## KGe₂V₃O₉(0001) (P6₃/mmc), on: anion
r2SCAN+U results
CH₃ adsorption energy at an anion site: 0.07 eV